| Crystal | Symmetry | Case | Method | Remark | Result |
|---|---|---|---|---|---|
| cubic AgGaMgPt | F4̄3m | cadmium incorporated on the magnesium sublattice (CdMg), on 1 of 8 sublattice sites | HISS | doubtful | N(E) within ~0.4 eV of EF 0.267 states/eV per atom |
| orthorhombic SSbSc₂(001) | Pnma | 6.5 Å thick layer | vdW-DF-cx | doubtful: it includes the strain energy of another functional's geometry | E_surf 1.64 J m⁻² |